CsHg$_{2}$GaTe$_{4}$(001) surface (I222, no. 23), film thickness 18.9 Å by HSE06 hybrid DFT => calculated minimum direct band gap 2.170 eV
Cu2ZrSSeTe (C2/m), (001) surface, 14.0 Å film by HSE06 hybrid DFT => calculated minimum direct band gap 0.953 eV
HfSn$_{3}$S$_{5}$Se$_{3}$ (Pm, no. 6), free-standing 2D crystal, 1 ML by HISS => calculated minimum direct band gap 1.955 eV, hole effective mass (harmonic mean over directions) 0.308 m₀
BaAl$_{2}$Te$_{4}$(101) surface (P4/nbm, no. 125), film thickness 10.5 Å by WC (remark: doubtful: the cells may differ in a second way, such as a distortion that only some of them made, so their differences needn't come from the stated change) => calculated minimum direct band gap 1.795 eV
BaSe$_{2}$O$_{5}$ (barium diselenite) (C2/c, no. 15) by PBEsol+D3 => calculated minimum direct band gap 3.250 eV
GaAlBAs3 (Cm), (010) surface, 3.8 Å film by DFT (PBEsol) => calculated minimum direct band gap 1.642 eV
SnPtS2Se2 (Cm) by HISS => calculated minimum direct band gap 2.195 eV, hole effective mass (harmonic mean over directions) 0.471 m₀
In$_{2}$Ga$_{2}$PSb$_{3}$(11$\bar{2}$0) surface (P3m1, no. 156), film thickness 8.7 Å by HSE06 hybrid DFT => calculated minimum direct band gap 1.684 eV
Mg$_{2}$Cd$_{3}$Se$_{2}$Te$_{3}$(100) surface (I$\bar{4}$m2, no. 119), film thickness 4.5 Å by HSE06 hybrid DFT => calculated minimum direct band gap 2.696 eV
Hf$_{2}$PtSe$_{4}$Te$_{2}$ (Cm, no. 8), free-standing 2D crystal, 1 ML by HISS => calculated minimum direct band gap 1.097 eV
ScAgF4 (P21/c) by HISS => calculated minimum direct band gap 5.285 eV
KMg2Cd2As3 (R-3m), (11-20) surface, 4.4 Å film by r2SCAN meta-GGA => calculated minimum direct band gap 1.712 eV
CaLaCuTe$_{3}$ (P2$_{1}$/m, no. 11) by HSE03 => calculated minimum direct band gap 0.990 eV
In$_{2}$AlAs$_{3}$ (Imm2, no. 44) by DFT (PBEsol) => calculated minimum direct band gap 0.290 eV
InAlSe$_{2}$(010) surface (Cc, no. 9), film thickness 8.7 Å by BEEF-vdW => calculated minimum direct band gap 2.139 eV
Zr$_{2}$N$_{2}$O(100) surface (I4/mmm, no. 139), film thickness 10.0 Å by DFT (PBEsol) => calculated minimum direct band gap 2.388 eV
CdSiPAs(010) surface (Cc, no. 9), film thickness 12.2 Å by PBEsol+D3 => calculated minimum direct band gap 1.102 eV
Cd$_{4}$ZnS$_{4}$Se(010) surface (Imm2, no. 44), film thickness 6.1 Å by HSE03+SOC => calculated minimum direct band gap 2.244 eV
LiSb$_{3}$O$_{4}$Cl$_{2}$(110) surface (Amm2, no. 38), film thickness 3.7 Å by DFT (PBEsol) => calculated minimum direct band gap 2.875 eV
HfPt$_{3}$S$_{8}$ (C2/m, no. 12), free-standing 2D crystal, 2L by HISS => calculated minimum direct band gap 2.481 eV, hole effective mass (harmonic mean over directions) 1.564 m₀
K$_{3}$H$_{2}$F(100) surface (Immm, no. 71), film thickness 7.7 Å by HSE06 hybrid DFT => calculated minimum direct band gap 3.737 eV
CsGeSbBr$_{6}$(11$\bar{2}$0) surface (P312, no. 149), film thickness 3.6 Å by HSEsol => calculated minimum direct band gap 2.951 eV
ZrSnS2Se2 (Cm), sheet, 1 layer by r2SCAN+D3(BJ) => calculated minimum direct band gap 0.794 eV
Ba$_{2}$SeTe(11$\bar{2}$0) surface (R$\bar{3}$m, no. 166), film thickness 14.3 Å by PBEsol+D3 => calculated minimum direct band gap 2.006 eV